Compound, Symmetry, Theory, Result, measured
Cu3Ba2O4Cl2, I4/mmm, PBE0, computed direct band gap 4.00 eV, -
Ni3S2, R32, vdW-DF-cx, enthalpy of formation -0.4 eV per atom, formation enthalpy -51.6 kcal/mol (298 K)